According to HSE, the iron–carbon complex (Fe_Ga–C_O) in beta-Ga2O3 [C2/m, #12] (charge +1, spin 2, on the Ga site with 6 O at a mean 2.00 Å and the O site with 3 Ga at a mean 1.87 Å, about Cs symmetry, nucleus: Fe with 5 O at 1.93 to 2.10 Å and 1 C at 2.09 Å, part of the defect and with the most spin) (remark: transition-metal guests' couplings missed their lab check; may be spin-contaminated; the orbital term is left out, and may be large) has an isotropic hyperfine constant a of iron-57 of -27.8 MHz and an axial component T of the ⁵⁷Fe hyperfine tensor (A∥ = a_iso + 2T) of -2.51 MHz.
According to HSE, an iron-on-hafnium substitution in hafnon (HfSiO4) (charge -2, spin 2, about D2d symmetry, nucleus: Fe with 8 O at 2.16 to 2.39 Å, part of the defect and with the most spin) (remark: transition-metal guests' couplings missed their lab check; the orbital term is left out, and may be large) has an isotropic hyperfine constant a of iron-57 of -23.0 MHz and an axial component T of the ⁵⁷Fe hyperfine tensor (A∥ = a_iso + 2T) of 5.81 MHz.